At the r2SCAN + T-matrix and Boltzmann transport level, a Cu substitutional on C in 4H-silicon carbide (polytype 4H, site C(k), defect charge +3, Cu off-site after relaxation, scattering by free carriers excluded, direction-averaged) (remark: this method missed its lab check on dopants that give free carriers; the defect's scattering is probably a little low; may not be converged in the phonon mesh) shows a threshold defect concentration (lowering the lattice thermal conductivity at 300 K by 10%) of 1.9e+18 cm⁻³ and a threshold defect concentration (lowering the lattice thermal conductivity at 300 K by 50%) of 3.9e+19 cm⁻³. At the rev-vdW-DF2//r2SCAN+rVV10 level, the reaction [C11H19O2]* + Ru(EtCp)2 → EtCp* + [C11H19O2]Ru(EtCp) (Ru(EtCp)2 = bis(ethylcyclopentadienyl)ruthenium) at a full inhibitor layer of 2,2,6,6-tetramethyl-3,5-heptanedione (enol) (bound by Hthd + NH2* → C11H19O2* + NH3; 1.7 per nm²), less one molecule per cell, on amorphous Si3N4 with 4.3 NH2 and 4.3 NH per nm² (1.16 nm² cell) (remark: not checked against measurements; crowded by its periodic images; from a constrained structure, not a true saddle; its edge-sharing tetrahedra may be unusually reactive; one patch of a glass that a learned potential made; the reference layer relaxed to a lower form; the slab has a lower form) shows an activation barrier (from the adsorbed state) of 7.22 eV. According to scalar-relativistic CCSD(T), an isolated pair of neutral Rh and Au atoms (lowest electronic state found, spin-unrestricted) (remark: unlike r2SCAN's) has a net number of unpaired spins (1.6 Å apart) of 0.00. At the r2SCAN+rVV10//rev-vdW-DF2 level, the reaction CoCl2(g) + CH3OH(g) → Co(s) + HCHO(g) + 2 HCl(g) (remark: this method missed its lab check, putting depositions too far uphill) shows an electronic reaction energy of 0.43 eV, a reaction free energy with each gas at 1 bar (200 °C) of -0.26 eV, a reaction free energy with each gas at 1 bar (300 °C) of -0.36 eV and a reaction free energy with each gas at 1 bar (400 °C) of -0.45 eV. At the harmonic transition-state theory on r2SCAN+rVV10//rev-vdW-DF2 level, the formation of MoO2(NH3)* and Cl* from MoO2(NH3)Cl* on the Mo/N-terminated β-Mo2N(001) slab (remark: the same calculation in rev-vdW-DF2 missed its lab check on barriers; the barrier may be too low, as DFT didn't follow the whole path) shows a log10 of the forward rate constant in s⁻¹ (200 °C) of 7.6, a log10 of the forward rate constant in s⁻¹ (300 °C) of 8.5, a log10 of the forward rate constant in s⁻¹ (400 °C) of 9.1 and a log10 of the backward rate constant in s⁻¹ (300 °C, per site at unit coverages) of 4.6. According to r2SCAN, Pt on Si's site in alpha-quartz SiO2 in P3221 (net spin 2 μB at charge 0 and 1 μB at charge -1) (remark: such energies were too low in their lab check) has a vertical emission energy if radiative (electron capture at charge 0) of 2.89 eV, a vertical photoionization energy (electron release from charge -1) of 4.80 eV, a vertical emission energy if radiative (hole capture at charge -1) of 1.81 eV and a vertical photoionization energy (hole release from charge 0) of 3.72 eV. According to optB88-vdW//r2SCAN+rVV10, the reaction N-H* + GeH4 → N-GeH3* + H2 on a-Si2N2O (NH2: 1.7 nm⁻², OH: 3.4 nm⁻², NH: 3.4 nm⁻²) (1.18 nm² surface unit cell) (remark: r2SCAN+rVV10 missed its lab check on barriers; its edge-sharing tetrahedra may be unusually reactive; one patch of a glass that a learned potential made; the slab has a lower form) has an activation barrier (from the adsorbed state) of 1.77 eV and a transition-state energy (relative to the separated reactants) of 1.44 eV. According to DD-r2SCAN, the Ge–N complex (Ge_Al–N_i) in AlN (aluminum nitride) (lowest formation energy configuration for each q) (remark: not checked against measurements) has a transition level above valence band (0/-2) of 5.05 eV, a pressure coefficient of the transition level's height above the valence band (0/-2) of 12 meV/GPa and a pressure coefficient of the transition level's depth below the conduction band (0/-2) of 32 meV/GPa. According to PBEsol, the band of the in-plane vibration of H bonded to three Ru (2 modes per cell) at the reacting site before the step Br* + H* → HBr (earlier: HBr dissociates at a bond to H) on clean (0001) surface of ruthenium (1.0 nm² supercell) (remark: not checked against measurements) has an infrared intensity (per cell, field normal to the surface) of 0.0 km/mol. At the r2SCAN+rVV10 level, a freestanding 6-cation-layer (-201) slab cleaved from bulk C2/m β-Ga2O3 (indexed on a 12.2 × 3.0 × 5.8 Å cell, 2×1 cell, with 2 × (O replaced by NH) on each face per 45 Å² cell) (remark: not checked against measurements) shows a change from the bulk in the spacing between cation layers 1 and 2 (counted from the surface, mean of both faces) of -25.4 %, a change from the bulk in the spacing between cation layers 2 and 3 (counted from the surface, mean of both faces) of 5.7 % and a change from the bulk in the spacing between cation layers 3 and 4 (counted from the surface, mean of both faces) of 0.3 %. According to PBE0-D3(BJ), the gas-phase reaction RuCp2 + HF → RuCpF + CpH (remark: not checked against measurements; the saddle lies below the separated products; the barrier from the reactants' complex may be much higher) has an activation enthalpy at 298 K (one step, from separated reactants) of 174.3 kJ/mol and an activation entropy at 298 K and 1 bar (one step, from separated reactants) of -109 J/(mol K). According to LAK on r2SCAN geometries, an O atom (bonded to 2 Ga and 1 Zn; 3.30 Å from the defect) at an O vacancy holding two H (charge 0; as two H on metals; the missing O was bonded to 2 Ga and 1 Zn; nearest metals Ga at 1.8 Å, Zn at 1.9 Å, Ga at 2.2 Å, Zn at 3.2 Å and Ga at 3.2 Å) in amorphous Ga-Zn-O with Ga:Zn = 1:1 (remark: such values missed their lab check; a learned potential made the glass) has a quadrupole coupling C_Q of ¹⁷O of 4.91 MHz.